According to DFT (r2SCAN), tetragonal FeGa2Se4 [P-42m] (at T = 300 K) has a lattice thermal conductivity (k_L) of 11 W/(m·K), a lattice thermal conductivity κ_pure of isotopically pure material of 11 W/(m·K), a lattice thermal conductivity κ_L for 100 nm grains of 5.5 W/(m·K), a lattice contribution to the thermal diffusivity of 6.9 mm²/s, a constant-volume volumetric heat capacity ρc_v of 1.61 MJ/(m³ K) and an anharmonic phonon line width in % of frequency (heat-capacity-weighted average) of 0.62.
According to DFT (r2SCAN), tetragonal ReGaSi [P4/nmm] (at T = 300 K) has a κ_L along a of 17 W/(m·K), a κ_L along b of 17 W/(m·K) and a LTC along the c-axis of 11 W/(m·K).
At the DFT (r2SCAN) level, orthorhombic CaTi2SnO6 [Amm2] (at T = 300 K) shows a κ_L along a of 6.8 W/(m·K), a κ_L along b of 5.5 W/(m·K) and a LTC along the c-axis of 3.4 W/(m·K).
According to DFT (r2SCAN), CaZrO3 [R-3] (at 600 K) has a κ_L along a of 5.5 W/(m·K), a κ_L along b of 5.5 W/(m·K) and a LTC along the c-axis of 4.1 W/(m·K).
At the r²SCAN+U level, monoclinic La2CoInO6 [P21/c] (at T = 300 K) shows a lattice thermal conductivity (k_L) of 4.3 W/(m·K), a lattice thermal conductivity κ_pure of isotopically pure material of 4.3 W/(m·K), a lattice thermal conductivity κ_L for 100 nm grains of 2.9 W/(m·K), a lattice contribution to the thermal diffusivity of 1.6 mm²/s, a constant-volume volumetric heat capacity ρc_v of 2.67 MJ/(m³ K) and an anharmonic phonon line width in % of frequency (heat-capacity-weighted average) of 2.5.
At the r²SCAN+rVV10 level, BaSr3S4 [P4/mmm] (at 600 K) shows a lattice thermal conductivity (k_L) of 3.2 W/(m·K), a lattice thermal conductivity κ_pure of isotopically pure material of 3.2 W/(m·K), a lattice thermal conductivity κ_L for 100 nm grains of 2.1 W/(m·K), a lattice contribution to the thermal diffusivity of 2.2 mm²/s, a constant-volume volumetric heat capacity ρc_v of 1.42 MJ/(m³ K) and an anharmonic phonon line width in % of frequency (heat-capacity-weighted average) of 5.0.
According to r²SCAN+U, monoclinic Mn2VSbO6 [P21/c] (at T = 300 K) has a κ_L along a of 4.9 W/(m·K), a κ_L along b of 5.0 W/(m·K) and a LTC along the c-axis of 4.7 W/(m·K).
At the DFT (r2SCAN) level, Mg3ZnO4 [P4/mmm] (at 300 K) shows a κ_L along a of 22 W/(m·K), a κ_L along b of 22 W/(m·K) and a LTC along the c-axis of 16 W/(m·K).